Calculated properties

At the r2SCAN ΔSCF level, a complex of a Cu monovacancy and substitutional Cl on the O site in cuprite Cu₂O (charge 0, atom: Cu with 1 O at 1.85 Å and 1 Cl at 2.15 Å, 2.1 Å from the defect) (remark: such values missed their lab check, which had only other elements) shows a Cu 2p BE shift vs. pristine crystal of 0.48 eV, an initial-state component of the copper 2p XPS chemical shift, referenced to the defect-free host of 0.23 eV and a final-state relaxation contribution to the Cu 2p BE shift from the perfect-lattice value of 0.25 eV.